Calculated properties

PdGeS3 in Cmc21, sheet, 3 layers by GLLB-SC (remark: doubtful: the cell may not be fully relaxed) -> calculated lowest direct band-gap energy E_dir 1.754 eV
tetragonal SrIr2Si2 in I4/mmm by mBEEF -> DOS within ~0.4 eV of EF 0.263 states/eV per atom
trigonal Hf3TiSe4Te4 in P3m1, neutral antisite titanium on the tellurium sublattice (site 2 of 4), simulation box of 36 atoms by optB88-vdW -> DOS within ~0.4 eV of EF 0.470 states/eV per atom
hexagonal Au2Sn3 in P63/mmc, (0001) surface plane, 19.7 Å thick by rev-vdW-DF2 (remark: doubtful: it includes the strain energy of another functional's geometry) -> surface energy γ 0.6 J m⁻²
ZrTiMn4 in P-3m1, (10-10) surface, 4.1 Å film by PBEsol (remark: doubtful) -> vacuum work function 3.7 eV
cubic TaNbVW in F-43m, (110) surface plane, 6.7 Å thick by HISS+SOC -> vacuum work function 5.0 eV
hexagonal YScPt in P-62m by rev-vdW-DF2 -> DOS within ~0.2 eV of EF 1.064 states/eV per atom
Fe3Pd5 in P4/mmm, (110) surface, 7.6 Å film by HSE06 -> calculated bandgap 0.0 eV
AgSn2 in I4/mmm, neutral Sn-on-Ag antisite, 27-atom cell by BEEF-vdW -> DOS within ~0.4 eV of EF 0.408 states/eV per atom
tetragonal LaPtAuSi2 in P4/nmm, (100) surface plane, 10.8 Å thick by r2SCAN -> vacuum work function 4.1 eV
tetragonal Pt4Pd4Zn in I4/mmm, (110) surface plane, 11.6 Å thick by r2SCAN -> mean NN distance 2.685 Å, extent of the slab's atomic coordinates along the surface normal 9.654 Å, closest atom–atom distance 2.658 Å
hexagonal Ti3Al in P63/mmc, lithium dopant on a titanium site, substitution level 1/18 by HSE06 -> calculated ε(lowest unoccupied) − ε(highest occupied) 0.000 eV
trigonal RaCa2As2 in P-3m1, (11-20) surface plane, 12.2 Å thick by MVS -> calculated lowest direct band-gap energy E_dir 1.802 eV
orthorhombic Y4ZnGa3 in Pmm2, neutral zinc vacancy defect, simulation box of 32 atoms by HSE06 -> DOS within ~0.4 eV of EF 0.684 states/eV per atom
monoclinic Nb2S in C2/m, nitrogen dopant on a sulfur site (site 1 of 2), substitution level 1/12 by r2SCAN -> substitution energy E_sub 1.5 eV
hexagonal La3MnAlS7 in P63, yttrium dopant on a lanthanum site, substitution level 1/6 by r2SCAN+rVV10 (remark: not the ground state) -> net spin magnetization integrated over the cell 10 Bohr magnetons, max. atomic spin moment ms 4.284 Bohr magnetons